Calculated properties

Formula; Space group; Case; Method; Change in the relaxation volume on pairing [Å³]; Largest displacement of a host atom [Å]; Bader charge of Ta [e]; Shortest Ta-Cu distance [Å]; Displacement of Ta off the lattice site [Å]; Bader charge of O [e]
Cu; Fm-3m; Ta-O pair (Ta on Cu's site and interstitial O), 108-site supercell, 4.13 Å apart, sharing 1 host neighbour, O beside 6 Cu; r²SCAN; 0.1; 0.23; 1.17; 2.53; 0.05; -1.15